First-principles data

ZnAl₂O₄ spinel, -2.25% [111] uniaxial strain | mBEEF | energy relative to the unstrained cell 5.689 meV/atom | uniaxial stress, positive in tension -8.538 GPa
InAlP₂ (#115), under biaxial strain of +2% in the (001) plane | PET-OMat-S+D3(BJ) (machine-learned potential) | energy relative to the unstrained cell 5.716 meV/atom | mean in-plane stress, positive in tension 2.008 GPa
TaMn₄Ru (#216), under biaxial strain of +1% in the (111) plane | MACE-MPA-0 (machine-learned potential) | energy relative to the unstrained cell 1.366 meV/atom | mean in-plane stress, positive in tension 2.771 GPa
InGaS₃ (#36), -2% [100] uniaxial strain | rVV10 | energy relative to the unstrained cell 2.617 meV/atom | uniaxial stress, positive in tension -1.841 GPa
AgGaGeSe₄ (#82), +2.4% [100] uniaxial strain | PBEsol | energy relative to the unstrained cell 1.436 meV/atom | uniaxial stress, positive in tension 0.793 GPa
InB₄NAs₄ (#160), under biaxial strain of -2.4% in the (10-10) plane | PBEsol | energy relative to the unstrained cell 17.21 meV/atom | mean in-plane stress, positive in tension -8.508 GPa
Pb₂SnSe₂Te (#164), under biaxial strain of +3% in the (10-10) plane | PBEsol | energy relative to the unstrained cell 12.62 meV/atom | mean in-plane stress, positive in tension 2.237 GPa
Ca₂Cu₂AsSb (#187), (10-10) in-plane biaxial strain of +2.4%, no out-of-plane cell relaxation | HSE06 | energy relative to the unstrained cell 10.25 meV/atom | mean in-plane stress, positive in tension 2.949 GPa
K₄SeSO₆ (#156), under biaxial strain of -2% in the (0001) plane | PBEsol | energy relative to the unstrained cell 2.763 meV/atom | mean in-plane stress, positive in tension -1.214 GPa
B₃N₂P (#119), under biaxial strain of +0.75% in the (110) plane | PBEsol | energy relative to the unstrained cell 1.622 meV/atom | mean in-plane stress, positive in tension 4.638 GPa
monoclinic Cu₂GeS₃ (#9), -0.8% [001] uniaxial strain | r²SCAN | energy relative to the unstrained cell 0.352 meV/atom | uniaxial stress, positive in tension -0.770 GPa
AlB₄N₅ (#82), (001) in-plane biaxial strain of +4.5%, no out-of-plane cell relaxation | PET-MAD-S 1.6 (machine-learned potential) | energy relative to the unstrained cell 60.34 meV/atom | mean in-plane stress, positive in tension 29.22 GPa
cubic diamond (C), -1.2% [111] uniaxial strain | r²SCAN | energy relative to the unstrained cell 3.353 meV/atom | uniaxial stress, positive in tension -15.31 GPa
RhAsSe (P213), -1.5% biaxial strain in the (111) plane | r²SCAN | energy relative to the unstrained cell 6.915 meV/atom | mean in-plane stress, positive in tension -4.284 GPa
HfZr₂SiC₄ (#156), under biaxial strain of -0.75% in the (11-20) plane | r²SCAN | energy relative to the unstrained cell 1.366 meV/atom | mean in-plane stress, positive in tension -1.944 GPa
Hg₄SiGe₃Te₄ (#156), under biaxial strain of -1.5% in the (0001) plane | HSE06 (remark: doubtful) | energy relative to the unstrained cell 1.539 meV/atom
LaZnPO (#166), -3% [11-20] uniaxial strain | r²SCAN | energy relative to the unstrained cell 8.004 meV/atom | uniaxial stress, positive in tension -4.638 GPa
ZrTiS₆ (#6), shear strain of +1.8% between the [010] and [001] directions | optB86b-vdW | energy relative to the unstrained cell 0.413 meV/atom | shear stress 0.372 GPa
Mg₂Si₂PSbAs₂ (#5), under biaxial strain of -3% in the (001) plane | LDA | energy relative to the unstrained cell 13.80 meV/atom | mean in-plane stress, positive in tension -3.107 GPa
BrCl (#63), under biaxial strain of +0.5% in the (100) plane | PBEsol+D4 (remark: doubtful: it relaxed to a cell whose proportions differ from the given one's by over 8%) | energy relative to the unstrained cell 0.142 meV/atom | mean in-plane stress, positive in tension 0.165 GPa
Mg₅Se₂Te₃ (#119), -1.6% [001] uniaxial strain | optB88-vdW | energy relative to the unstrained cell 0.488 meV/atom | uniaxial stress, positive in tension -0.300 GPa
LiCuGa₂Se₂S₂ (#5), (010) in-plane biaxial strain of +2.4%, no out-of-plane cell relaxation | PBEsol | energy relative to the unstrained cell 8.831 meV/atom | mean in-plane stress, positive in tension 2.742 GPa
2H-Ge, +2% [1-100] uniaxial strain | vdW-DF3-opt2 | energy relative to the unstrained cell 3.043 meV/atom | uniaxial stress, positive in tension 2.229 GPa
4H-ZnS, -0.8% [0001] uniaxial strain | Stillinger-Weber (force field) | energy relative to the unstrained cell 0.253 meV/atom | uniaxial stress, positive in tension -0.528 GPa